Within PBEsol, O10 Sr4 Zr3 (I4/mmm, #139) (uniaxial [100] strain of +3%) is found to have a directional harmonic mean hole mass ⟨1/mh*⟩⁻¹ of 1.504 m₀, a strain energy of 9.905 meV per atom and a σ (uniaxial, tension positive) of 7.135 GPa. As2O3 (R3m) (-1% uniaxial strain along [1-100]) was studied in HSE06+BSE, where its refractive index at 589 nm including excitonic effects equals 2.021. In the lab, unstrained As2O3 (claudetite) shows a refractive index of 1.92 (at 589 nm, anisotropic crystal).